Computed values

| compound | system | method | remark | shortest Mg-C distance (center to ligand) [Å] | longest Mg-C distance (center to ligand) [Å] | C-Mg-Cp angle [degrees] |
|---|---|---|---|---|---|---|
| gaseous MgCp(tBu)⁻ | doublet, anion of: (tert-butyl)(cyclopentadienyl)magnesium | ωB97X-D3(BJ) | the ion is at best metastable | 2.188 | 2.496 | 124 |